We ran HSE06 on Li_{i} in alpha-aluminium trifluoride (space group R-3c, no. 167) and found that its distance from the Li atom to its nearest neighbour, F (charge +1) is 1.99 Å.
We ran HSE06 on Li_{Ca} in fluorite calcium difluoride and found that its distance from the Li atom to its nearest neighbour, F (charge +1) is 1.82 Å, its displacement of the Li atom from the lattice site (charge +1) is 0.80 Å, its distance from the Li atom to its nearest neighbour, F (charge 0) is 1.99 Å, its displacement of the Li atom from the lattice site (charge 0) is 0.50 Å, its distance from the Li atom to its nearest neighbour, F (charge -1) is 2.04 Å and its displacement of the Li atom from the lattice site (charge -1) is 0.59 Å.